When electrons in the conduction band of ruthenium aluminum boride Ru₄Al₃B₂ (#123) is calculated with HSE06 with spin–orbit coupling, the maximum S²σ/τ at 300 K is 0.036 ×10¹⁰ W/(m K² s).

When electrons in the conduction band of Bi₂Ge₃Te₆ (#160) is calculated with r2SCAN with spin–orbit coupling (remark: The undoped crystal's own electrons and holes change the coefficient by 10 μV/K or more up to 10²⁰ per cm³ at 300 K, up to 10²⁰ at 600 K and up to 10²¹ at 900 K, and the second set's often at heavier doping and lower temperature too. Those values hang on the overlap, and on giving electrons and holes the same relaxation time. r2SCAN can close a real gap. HSE06 gives these bands no gap), the maximum S²σ/τ at 600 K is 22 ×10¹⁰ W/(m K² s) and the maximum S²σ/τ at 900 K is 18 ×10¹⁰ W/(m K² s).

When holes in Sr6Y2Ga4O15 (C2) is calculated with r2SCAN with spin–orbit coupling (remark: The holes are so heavy that they may hop rather than move in bands, which the calculation assumes), the maximum S²σ/τ at 600 K is 7.4 ×10¹⁰ W/(m K² s) and the maximum S²σ/τ at 900 K is 8.1 ×10¹⁰ W/(m K² s).

When electrons in the conduction band of zinc sulfide ZnS (#156) is calculated with r2SCAN with spin–orbit coupling, the maximum S²σ/τ at 300 K is 1.8 ×10¹⁰ W/(m K² s), the maximum S²σ/τ at 600 K is 4.7 ×10¹⁰ W/(m K² s) and the maximum S²σ/τ at 900 K is 8.0 ×10¹⁰ W/(m K² s).

We ran HSE06 with spin–orbit coupling on hole carriers in magnesium sulfide MgS (#160) and found that its maximum S²σ/τ at 300 K is 7.4 ×10¹⁰ W/(m K² s) and its maximum S²σ/τ at 600 K is 23 ×10¹⁰ W/(m K² s).

We ran r2SCAN with spin–orbit coupling on hole carriers in orthorhombic CsAlH₄ (remark: The holes are so heavy that they may hop rather than move in bands, which the calculation assumes) and found that its maximum S²σ/τ at 600 K is 19 ×10¹⁰ W/(m K² s).

When electrons in the conduction band of Ge₃TeSe₂ (#156) is calculated with HSE06 with spin–orbit coupling, the maximum S²σ/τ at 300 K is 16 ×10¹⁰ W/(m K² s), the maximum S²σ/τ at 600 K is 61 ×10¹⁰ W/(m K² s) and the maximum S²σ/τ at 900 K is 120 ×10¹⁰ W/(m K² s).

When hole carriers in zirconium aluminum carbide ZrAl₈C₇ (#166) is calculated with r2SCAN with spin–orbit coupling (remark: The undoped crystal's own electrons and holes change the coefficient by 10 μV/K or more up to 10²⁰ per cm³ at 300 K, up to 10²¹ at 600 K and up to 10²¹ at 900 K, and the second set's often at heavier doping and lower temperature too. Those values, of which some even have their sign reversed, hang on the overlap, and on giving electrons and holes the same relaxation time. r2SCAN can close a real gap. HSE06 gives these bands a gap of 0.30 eV), the maximum S²σ/τ at 300 K is 8.1 ×10¹⁰ W/(m K² s), the maximum S²σ/τ at 600 K is 13 ×10¹⁰ W/(m K² s) and the maximum S²σ/τ at 900 K is 11 ×10¹⁰ W/(m K² s).

When electrons in the conduction band of BaWTeO₅F₂ (#14) is calculated with r2SCAN with spin–orbit coupling (remark: The electrons are so heavy that they may hop rather than move in bands, which the calculation assumes), the maximum S²σ/τ at 600 K is 6.1 ×10¹⁰ W/(m K² s) and the maximum S²σ/τ at 900 K is 8.3 ×10¹⁰ W/(m K² s).

When hole carriers in Ruddlesden–Popper Nd₂Ti₂O₅S₂ is calculated with r2SCAN with spin–orbit coupling (remark: The undoped crystal's own electrons and holes change the coefficient by 10 μV/K or more up to 10¹⁸ per cm³ at 900 K, and the second set's often at heavier doping and lower temperature too. Those values hang on the gap, and on giving electrons and holes the same relaxation time. r2SCAN usually makes a gap too narrow. In the DFT code and without spin-orbit coupling, HSE06 gives these bands a gap of 2.03 eV), the maximum PF/τ at 600 K with a Seebeck coefficient of at least 100 μV/K in magnitude is 15 ×10¹⁰ W/(m K² s).

We ran r2SCAN with spin–orbit coupling on holes in Sc2GeO5 (C2/c) (remark: The holes are so heavy that they may hop rather than move in bands, which the calculation assumes) and found that its maximum S²σ/τ at 600 K is 8.6 ×10¹⁰ W/(m K² s) and its maximum S²σ/τ at 900 K is 9.5 ×10¹⁰ W/(m K² s).

We ran HSE06 with spin–orbit coupling on hole carriers in ReO₂F₃ (#14) (remark: The holes are so heavy that they may hop rather than move in bands, which the calculation assumes) and found that its maximum S²σ/τ at 300 K is 4.1 ×10¹⁰ W/(m K² s), its maximum S²σ/τ at 600 K is 4.5 ×10¹⁰ W/(m K² s) and its maximum S²σ/τ at 900 K is 4.1 ×10¹⁰ W/(m K² s).

When electrons in the conduction band of barium germanide Ba₂Ge (#62) is calculated with r2SCAN with spin–orbit coupling (remark: The undoped crystal's own electrons and holes change the coefficient by 10 μV/K or more up to 10¹⁸ per cm³ at 300 K, up to 10¹⁹ at 600 K and up to 10²⁰ at 900 K, and the second set's often at heavier doping and lower temperature too. Those values hang on the gap, and on giving electrons and holes the same relaxation time. r2SCAN usually makes a gap too narrow. HSE06 gives these bands a gap of 0.33 eV), the maximum PF/τ at 900 K with a Seebeck coefficient of at least 100 μV/K in magnitude is 17 ×10¹⁰ W/(m K² s).

We ran HSE06 with spin–orbit coupling on holes in Y2Ti4O11 (C2/c) and found that its maximum S²σ/τ at 300 K is 11 ×10¹⁰ W/(m K² s), its maximum S²σ/τ at 600 K is 16 ×10¹⁰ W/(m K² s) and its maximum S²σ/τ at 900 K is 17 ×10¹⁰ W/(m K² s).

When electrons in the conduction band of cubic Zn₂Ti₃O₈ is calculated with HSE06 with spin–orbit coupling, the maximum S²σ/τ at 900 K is 14 ×10¹⁰ W/(m K² s).

When holes in K3HSe2O8 (C2/c) is calculated with r2SCAN with spin–orbit coupling (remark: The holes are so heavy that they may hop rather than move in bands, which the calculation assumes), the maximum S²σ/τ at 600 K is 8.6 ×10¹⁰ W/(m K² s) and the maximum S²σ/τ at 900 K is 8.4 ×10¹⁰ W/(m K² s).

We ran HSE06 with spin–orbit coupling on electrons in the conduction band of Sr₂BN₂F (#62) and found that its maximum S²σ/τ at 900 K is 26 ×10¹⁰ W/(m K² s).

When hole carriers in magnesium zinc selenide Mg₄ZnSe₅ (#160) is calculated with HSE06 with spin–orbit coupling, the maximum S²σ/τ at 600 K is 9.9 ×10¹⁰ W/(m K² s).

When hole carriers in WMoSe₃S (#187) is calculated with HSE06 with spin–orbit coupling, the maximum S²σ/τ at 300 K is 3.1 ×10¹⁰ W/(m K² s), the maximum S²σ/τ at 600 K is 11 ×10¹⁰ W/(m K² s) and the maximum S²σ/τ at 900 K is 23 ×10¹⁰ W/(m K² s).

We ran r2SCAN with spin–orbit coupling on hole carriers in molybdenum telluride MoTe₂ (#187) (remark: The undoped crystal's own electrons and holes change the coefficient by 10 μV/K or more up to 10¹⁹ per cm³ at 900 K, and the second set's often at heavier doping and lower temperature too. Those values hang on the gap, and on giving electrons and holes the same relaxation time. r2SCAN usually makes a gap too narrow. HSE06 gives these bands a gap of 1.17 eV) and found that its maximum S²σ/τ at 300 K is 9.7 ×10¹⁰ W/(m K² s), its maximum S²σ/τ at 600 K is 23 ×10¹⁰ W/(m K² s) and its maximum S²σ/τ at 900 K is 40 ×10¹⁰ W/(m K² s).

When hole carriers in bismuth indium oxide BiInO₄ (#13) is calculated with HSE06 with spin–orbit coupling, the maximum S²σ/τ at 300 K is 25 ×10¹⁰ W/(m K² s), the maximum S²σ/τ at 600 K is 36 ×10¹⁰ W/(m K² s) and the maximum S²σ/τ at 900 K is 39 ×10¹⁰ W/(m K² s).

We ran HSE06 with spin–orbit coupling on holes in Rb2Si2O5 (C2/c) (remark: The holes are so heavy that they may hop rather than move in bands, which the calculation assumes) and found that its maximum S²σ/τ at 300 K is 5.2 ×10¹⁰ W/(m K² s), its maximum S²σ/τ at 600 K is 4.5 ×10¹⁰ W/(m K² s) and its maximum S²σ/τ at 900 K is 4.7 ×10¹⁰ W/(m K² s).

When electrons in the conduction band of Mg(HSeO₃)₂ (#14) is calculated with r2SCAN with spin–orbit coupling, the maximum S²σ/τ at 300 K is 6.2 ×10¹⁰ W/(m K² s), the maximum S²σ/τ at 600 K is 15 ×10¹⁰ W/(m K² s) and the maximum S²σ/τ at 900 K is 22 ×10¹⁰ W/(m K² s).

We ran HSE06 with spin–orbit coupling on electrons in the conduction band of zinc aluminum selenide ZnAl₂Se₄ (#227) and found that its maximum S²σ/τ at 300 K is 8.7 ×10¹⁰ W/(m K² s), its maximum S²σ/τ at 600 K is 26 ×10¹⁰ W/(m K² s) and its maximum S²σ/τ at 900 K is 49 ×10¹⁰ W/(m K² s).